{"formula": "Ag2WS4 (silver tungsten sulfide)", "sg": "I-42m", "case": "ε = +3% along [100], all other strain components zero", "xc": "HSE06", "computed smallest direct gap [eV]": 2.478}
{"formula": "Al5As4Sb", "sg": "I-4", "xc": "GFN1-xTB (tight binding)", "remark": "without LO-TO splitting", "highest-frequency Γ mode without LO–TO splitting [cm⁻¹]": 354}